DFT results

amorphous HfO$_2$ (6.7 OH/nm²) after the reaction Ru(dmbd)(CO)$_3$ → Ru(dmbd)(CO)$_2$* + CO, reaction Ru(dmbd)(CO)2* + H2 → RuH(CO)2(dmbd·H)*, in-plane cell area 1.19 nm² by r2SCAN+rVV10 (remark: one patch of a glass that a learned potential made; the precursor's own reaction is doubtful) -> Bader charge of the reacting Ru atom at the transition state 0.77 e, Bader charge of the reacting C atom at the transition state -0.15 e
bare TiN(100), reaction [C2H5S]* + Ru(EtCp)2 → EtCp* + [C2H5S]Ru(EtCp) (Ru(EtCp)2 = bis(ethylcyclopentadienyl)ruthenium) at a full inhibitor layer of ethanethiol (bound by EtSH → C2H5S* + ½ H2; 5.0 per nm²), less one molecule per cell,, 1.78 nm² cell, gas at 10 Pa by transition-state theory on r2SCAN+rVV10 (remark: not checked against measurements; from a constrained structure, not a true saddle; with estimated vibrations) -> Arrhenius activation energy of the reaction from the adsorbed state (250 °C) 2.26 eV, log10 of the prefactor of the reaction from the adsorbed state in s⁻¹ (250 °C) 13.5, log10 of the rate constant of the reaction from the adsorbed state in s⁻¹ (250 °C) -8.3, log10 of the reaction probability per collision (250 °C) -26.7
alpha-cristobalite SiO$_2$(101) with 4.9 surface OCH$_3$ sites/nm², reaction MoOCl4 → MoOCl4* (with its Mo=O added across a bond of the surface's Si, which opens), surface cell area 1.63 nm², p = 10 Pa by transition-state theory on r2SCAN+rVV10 (remark: this method missed its lab check on sticking probabilities; the product can fall back, so it assumes a further step that takes 1 s; with estimated vibrations) -> log10 of the net rate per site in s⁻¹, ignoring competing reactions (150 °C) -29.7, log10 of the net rate per site in s⁻¹, ignoring competing reactions (250 °C) -24.3, log10 of the net rate per site in s⁻¹, ignoring competing reactions (350 °C) -21.7, log10 of the net rate per site in s⁻¹, ignoring competing reactions (450 °C) -20.7
bare Ru(0001), Co(CO)3(NO) adsorbed on a full inhibitor layer of (dimethylamino)trimethylsilane (bound by SiMe3(NMe2) → SiC5H14N* + ½ H2; 1.9 per nm²), less one molecule per cell,, 1.57 nm² cell by transition-state theory on optB88-vdW//r2SCAN+rVV10 (remark: not checked against measurements; with estimated vibrations) -> Arrhenius activation energy of molecular desorption (250 °C) 3.42 eV, log10 of the rate constant of molecular desorption in s⁻¹ (150 °C) -21.1, log10 of the rate constant of molecular desorption in s⁻¹ (250 °C) -13.3, log10 of the rate constant of molecular desorption in s⁻¹ (350 °C) -8.1
bare W(110), reaction [C4H9S]* + Ru(EtCp)2 → EtCp* + [C4H9S]Ru(EtCp) (Ru(EtCp)2 = bis(ethylcyclopentadienyl)ruthenium) at a full inhibitor layer of butanethiol (bound by BuSH → C4H9S* + ½ H2; 6.1 per nm²), less one molecule per cell,, 1.48 nm² cell by optB88-vdW//r2SCAN+rVV10 (remark: not checked against measurements; from a constrained structure, not a true saddle; the reference layer relaxed to a lower form) -> transition-state energy (relative to the separated reactants) 5.60 eV, activation barrier (from the adsorbed state) 6.39 eV